Simulation summary

MnHfF6 (Fm-3m, #225); r2SCAN+U; band gap pressure coefficient: -93.1 meV/GPa; theoretical volume deformation potential of the band gap a_V: 7.28 eV; theoretical derivative of the smallest direct gap with respect to ln V: 7.10 eV; log-log slope of magnetic moment versus volume: 0.02; bulk modulus: 78.2 GPa
aluminum monotelluride (P-6m2, #187); r2SCAN+rVV10; band gap pressure coefficient: -208 meV/GPa; theoretical volume deformation potential of the band gap a_V: 4.55 eV; theoretical derivative of the smallest direct gap with respect to ln V: 0.01 eV; bulk modulus: 21.9 GPa
Ag3Bi3SnS8 (R-3m, #166); r2SCAN meta-GGA; band gap pressure coefficient: -80.6 meV/GPa; theoretical volume deformation potential of the band gap a_V: 4.71 eV; theoretical derivative of the smallest direct gap with respect to ln V: 3.38 eV; bulk modulus: 58.4 GPa
RbB3N2H12 (P2_1/c, #14); r2SCAN meta-GGA; band gap pressure coefficient: 149 meV/GPa; theoretical volume deformation potential of the band gap a_V: -1.85 eV; theoretical derivative of the smallest direct gap with respect to ln V: -1.75 eV; bulk modulus: 12.4 GPa
CaCoTe2O8 (Cmmm, #65); r2SCAN+U; band gap pressure coefficient: 4.9 meV/GPa; theoretical volume deformation potential of the band gap a_V: -0.59 eV; log-log slope of magnetic moment versus volume: 0.00; bulk modulus: 122 GPa
C12H24B2F8Na5NdO21 (R32); r2SCAN+rVV10 (remark: 4f levels left out); band gap pressure coefficient: -32.9 meV/GPa; theoretical volume deformation potential of the band gap a_V: 0.68 eV; theoretical derivative of the smallest direct gap with respect to ln V: 0.69 eV; bulk modulus: 20.8 GPa
tin(II) chloride fluoride (Pnma, #62); r2SCAN+rVV10; band gap pressure coefficient: -119 meV/GPa; theoretical volume deformation potential of the band gap a_V: 2.26 eV; theoretical derivative of the smallest direct gap with respect to ln V: 3.11 eV; bulk modulus: 19.0 GPa
C10H11NO8Zn (P2_1, #4); r2SCAN+rVV10; band gap pressure coefficient: -93.6 meV/GPa; theoretical volume deformation potential of the band gap a_V: 2.71 eV; theoretical derivative of the smallest direct gap with respect to ln V: 2.66 eV; bulk modulus: 28.9 GPa
BaYS2F (P4/mmm, #123); r2SCAN+rVV10; band gap pressure coefficient: -16.7 meV/GPa; theoretical volume deformation potential of the band gap a_V: 1.15 eV; theoretical derivative of the smallest direct gap with respect to ln V: 1.74 eV; bulk modulus: 69.1 GPa
SrB4Se7 (Pmn2_1, #31); r2SCAN meta-GGA; band gap pressure coefficient: -9.8 meV/GPa; theoretical volume deformation potential of the band gap a_V: 0.54 eV; theoretical derivative of the smallest direct gap with respect to ln V: 2.70 eV; bulk modulus: 55.2 GPa
Ca3Ga2Si3O12 (Ia-3d); r2SCAN meta-GGA; band gap pressure coefficient: 56.3 meV/GPa; theoretical volume deformation potential of the band gap a_V: -9.23 eV; theoretical derivative of the smallest direct gap with respect to ln V: -9.23 eV; bulk modulus: 164 GPa
Cu5Mn2(PO4)4(OH)2 (P-1, #2); r2SCAN+U; band gap pressure coefficient: 0.5 meV/GPa; theoretical volume deformation potential of the band gap a_V: -0.05 eV; log-log slope of magnetic moment versus volume: 0.05; bulk modulus: 106 GPa
SrCe2PN5 (I4/mcm); r2SCAN meta-GGA; band gap pressure coefficient: 9.7 meV/GPa; theoretical volume deformation potential of the band gap a_V: -1.52 eV; theoretical derivative of the smallest direct gap with respect to ln V: -1.68 eV; bulk modulus: 157 GPa
CsRbCd2Sb2 (P-3m1, #164); r2SCAN+rVV10; band gap pressure coefficient: 120 meV/GPa; theoretical volume deformation potential of the band gap a_V: -2.57 eV; theoretical derivative of the smallest direct gap with respect to ln V: -2.57 eV; bulk modulus: 21.5 GPa
KNaSmNbO5 (P4/nmm, #129); r2SCAN meta-GGA (remark: 4f levels left out); band gap pressure coefficient: 14.8 meV/GPa; theoretical volume deformation potential of the band gap a_V: -1.24 eV; theoretical derivative of the smallest direct gap with respect to ln V: -1.25 eV; bulk modulus: 83.6 GPa
C8H8N4S (P-1); r2SCAN+rVV10; band gap pressure coefficient: -58.9 meV/GPa; theoretical volume deformation potential of the band gap a_V: 0.83 eV; theoretical derivative of the smallest direct gap with respect to ln V: 0.84 eV; bulk modulus: 14.0 GPa
YAg2ScO4 (P-3m1, #164); r2SCAN meta-GGA; band gap pressure coefficient: 11.7 meV/GPa; theoretical volume deformation potential of the band gap a_V: -1.40 eV; theoretical derivative of the smallest direct gap with respect to ln V: -3.32 eV; bulk modulus: 120 GPa
K2AuSb (Cmcm, #63); r2SCAN+rVV10; band gap pressure coefficient: 2.5 meV/GPa; theoretical volume deformation potential of the band gap a_V: -0.05 eV; theoretical derivative of the smallest direct gap with respect to ln V: 0.16 eV; bulk modulus: 19.9 GPa
Cd2SeS (I-42d, #122); r2SCAN+rVV10; band gap pressure coefficient: 39.1 meV/GPa; theoretical volume deformation potential of the band gap a_V: -2.29 eV; theoretical derivative of the smallest direct gap with respect to ln V: -2.29 eV; bulk modulus: 58.5 GPa
Sr3Mn2Cu2Sb4 (P-3m1, #164); r2SCAN+rVV10; band gap pressure coefficient: -36.4 meV/GPa; theoretical volume deformation potential of the band gap a_V: 1.85 eV; theoretical derivative of the smallest direct gap with respect to ln V: 0.16 eV; log-log slope of magnetic moment versus volume: 0.19; bulk modulus: 50.8 GPa
MgAs2O4 (P4_2/mbc, #135); r2SCAN meta-GGA; band gap pressure coefficient: 9.8 meV/GPa; theoretical volume deformation potential of the band gap a_V: -0.61 eV; theoretical derivative of the smallest direct gap with respect to ln V: -0.61 eV; bulk modulus: 62.5 GPa
GeSi15 (P1, #1); r2SCAN meta-GGA; band gap pressure coefficient: -17.4 meV/GPa; theoretical volume deformation potential of the band gap a_V: 1.66 eV; bulk modulus: 95.5 GPa
olivine manganese(III) phosphate; r2SCAN+U; band gap pressure coefficient: -19.4 meV/GPa; theoretical volume deformation potential of the band gap a_V: 0.94 eV; theoretical derivative of the smallest direct gap with respect to ln V: 0.91 eV; log-log slope of magnetic moment versus volume: 0.18; bulk modulus: 48.5 GPa
C6H4HgN4S2 (C2/c, #15); r2SCAN+rVV10; band gap pressure coefficient: -198 meV/GPa; theoretical volume deformation potential of the band gap a_V: 2.94 eV; theoretical derivative of the smallest direct gap with respect to ln V: 2.88 eV; bulk modulus: 14.9 GPa